DFT results

Calculations on a Zr atom (bonded to 5 O at 1.98 to 2.29 Å and 1 N at 2.26 Å; 2.3 Å into the amorphous ZrO2 from the electrode's outer plane) in a stack of amorphous ZrO2 sandwiched between TiN(001) electrodes with r2SCAN meta-GGA (remark: one small model of the interface; the stack has a lower, rebuilt form) yield a Bader partial charge q of zirconium (ground state) of 2.57 e and an electron gain on the core-hole atom in bands within about 1 eV of the Fermi level of 0.76.